Simulation summary

We ran GGA-PBEsol on KNaO3Ti (space group C2/c) and found that its mean distance from K to its 4 nearest neighbours is 2.831 Å.